Computed values

## cation-ordered rocksalt lithium orthoniobate, O monovacancy, Wyckoff position 24g (0.12, 0.12, 0.64)
r2SCAN with HSE06 band edges results
remark: further charges may be stable
unpaired electrons (charge +2): 0.00
unpaired electrons (charge +1): 1
unpaired electrons (charge 0): 0.00

## gallium(III) arsenide (GaAs), B–B complex (B<sub>Ga</sub>–B<sub>Ga</sub>)
r²SCAN results
lowest energy found relative to the nearest pair (charge 0, 5.67 Å apart): -0.14 eV

## Mg<sub>3</sub>WN<sub>4</sub> [Pmn2<sub>1</sub>], interstitial W, optimal growth conditions for forming the defect
r2SCAN with HSE06 band edges results
formation energy with Fermi level at valence band top (charge 0): 8.56 eV
formation energy with Fermi level at valence band top (charge -1): 12.21 eV
formation energy with Fermi level at valence band top (charge -2): 17.16 eV
formation energy with Fermi level at valence band top (charge -3): 22.29 eV

## Cu<sub>0.5</sub>Ag<sub>0.5</sub>InTe<sub>2</sub> [I-42d], chemically disordered alloy
r2SCAN+rVV10 results
volume: 31.6 Å³/atom

## NdP3O9 [C2221], (110) surface, ending in NdO over 2 O
r²SCAN results
outer atoms move out from slab middle (O): 0.01 Å
outer atoms move out from slab middle (Nd): -0.32 Å

## monoclinic HfO2 [P21/c], F on O's site next to La on Hf's site
HSE06 results
remark: the host may rearrange around F_O–La_Hf(+2); the host may rearrange around La_Hf(+2)
binding energy (positive if they attract) (Fermi level at the host's own trapped hole's level): 0.10 eV

## LuV<sub>0.75</sub>Co<sub>0.25</sub>O<sub>3</sub> [Pnma], chemically disordered alloy
HSE06 results
computed band gap: 1.70 eV

## zircon-type scandium vanadate (101) [I4<sub>1</sub>/amd], top layer Sc, then 2 O, from the bulk band edges
r²SCAN results
electron affinity: 3.87 eV

## Sr2ZnPdO5 [Cmc21], Zn vacancy
r2SCAN with HSE06 band edges results
unpaired electrons (charge +2): 0.00
unpaired electrons (charge +1): 1
unpaired electrons (charge 0): 0.00
unpaired electrons (charge -1): 1
unpaired electrons (charge -2): 0.00

## Pt0.857Hf0.143Se2 [P-3m1], random alloy
r2SCAN+rVV10 results
mean nearest neighbour distances (Pt–Se): 2.52 Å
mean nearest neighbour distances (Hf–Se): 2.67 Å

## ordered CuIn<sub>0.5</sub>Al<sub>0.5</sub>Se<sub>2</sub> [I-4], substitutional Pr impurity at the In site, optimal growth conditions for forming the defect
r2SCAN with HSE06 band edges results
formation energy with Fermi level in mid gap: 1.26 eV

## Ba<sub>3</sub>SrSb<sub>2</sub>O<sub>9</sub> [P-1], substitutional Si impurity at the Sb site, crystallographic site 2i, (x, y, z) = (0.36, 0.69, 0.16)
r2SCAN with HSE06 band edges results
zero phonon line (electron capture at charge 0): 3.14 eV
relaxation energy (electron capture at charge 0): 1.39 eV
mean phonon energy (electron capture at charge 0): 62 meV
classical barrier to nonradiative capture (electron capture at charge 0): 0.55 eV
emission peak if radiative (electron capture at charge 0): 1.75 eV
emission width at 300 K (electron capture at charge 0): 0.76 eV